Calculated properties

molybdenum (Mo) in Im-3m, In randomly substituted for Mo, 3.0 for every 100 atomic sites of the perfect crystal by PBEsol → typical dNN(In–In) 5.32 angstrom, typical distance d(In–Mo) to the closest Mo atom 2.78 angstrom, typical dNN(Mo–Mo) 2.68 angstrom